Compound	Space group	System	Theory	Result
B$_2$AsP	R3m	-	r2SCAN+rVV10	mass density 4.20 g/cm^3; decomposition energy (negative if stable) 32 meV per atom; cohesive energy E$_c$ 5.08 eV per atom
ZnBeS2	I-42d	P on S's site	the study of a defect (r2SCAN, along one configuration coordinate)	width of the acceptor-related luminescence band at room temperature 0.39 eV; Huang–Rhys parameter S of the defect center 8.9
PtSc12Ga3O24	P-1	-	HSE06	decomposition energy (negative if stable) 43 meV per atom
cubic Sc$_2$O$_3$	Ia-3	interstitial Cl ($\mathrm{Cl_{i}}$)	the study of a defect (r2SCAN, against HSE06's band edges)	E$_f$(defect) at E$_F$ = (E$_V$ + E$_C$)/2 for the most favorable chemical potentials 4.54 eV; formation energy of interstitial Cl at mid-gap, referenced to elemental Cl 3.34 eV
Mg2PtTi2O8	C2/m	(111) surface	r2SCAN	surface formation energy 1.1 J m⁻²
Sr$_3$Ge$_2$Te$_6$	R-3c	-	HSE06	formation energy -1.0 eV per atom
Co$_{11}$Ni$_2$In	P4/nmm	-	r2SCAN	average volume per atom 12 Å^3/atom
BaTa$_4$O$_6$	P4/mmm	-	r2SCAN	average volume per atom 13 Å^3/atom